Within PBE0@PBE, α-Ga4GeO8 in C2/m is found to have a calculated direct band gap of 4.839 eV.
ordered Hf$_{0.5}$Ti$_{0.5}$O$_2$ in Pmn2$_1$ (under an applied pressure of 2 GPa) was studied in PBE, where its V/N equals 11.6 A^3/atom.